Computed values

At the DFT-PBE level, Ga1 In1 O3 (space group R32) shows a lowest zone-center optical phonon frequency (negative if imaginary) of 123.5 cm^-1, an average high-frequency dielectric constant of 4.949 and an orientationally averaged refractive index in the long-wavelength limit of 2.225.

At the DFT (LDA) level, Br1 Cs1 I2 Sn1 (space group P4/mmm) ((001) in-plane biaxial strain of +2.4%) shows a lowest zone-center optical phonon frequency (negative if imaginary) of -103.5 cm^-1.